Simulation summary

[HSE06] CaRuP, film, in (100) orientation,, roughly 12 angstroms thick, using the ordered phase's crystallographic axes, outermost calcium atoms replaced by strontium: calculated band gap = 0.0 eV
[HSEsol] (10-11)-oriented rhombohedral Pt2CuIn4 surface (#166), slab thickness = 7.4 Å: calculated band gap = 0.0 eV
[SG4] Sc2Ni6Si (P-3m1), (0001) surface, 15.9 Å film: calculated band gap = 0.0 eV
[HSE06] Ta5Mo (Cmmm), (010) surface, 13.8 Å film: calculated band gap = 0.0 eV
[PBEsol] IrCo2Ga (F-43m): calculated band gap = 0.0 eV
[r2SCAN] (10-10)-oriented hexagonal Nb2RhAl3 surface (#194), slab thickness = 13.5 Å: calculated band gap = 0.0 eV
[PBEsol] HCdOF (Pmn21): calculated band gap = 1.8 eV
[r2SCAN] (11-20)-oriented hexagonal Ti4AuGaC2 surface (#187), slab thickness = 7.6 Å: calculated band gap = 0.0 eV
[r2SCAN] Ru3CuAl2 (P-3m1), (10-10) surface, 7.3 Å film: calculated band gap = 0.0 eV
[MVS] Ti2Ni2CuAl5 (P4/mbm), (100) surface, 17.4 Å film: calculated band gap = 0.0 eV
[SG4] monoclinic Bi2MoO6 (#12): calculated band gap = 1.5 eV [observed: Bi2MoO6 (γ, Pca21): optical gap 2.84 eV (powder, direct-gap Kubelka-Munk plot, 16 nm crystallites, diffuse reflectance)]
[r2SCAN] (010)-oriented orthorhombic BaSr2FeO5 surface (#71), slab thickness = 5.8 Å: calculated band gap = 0.6 eV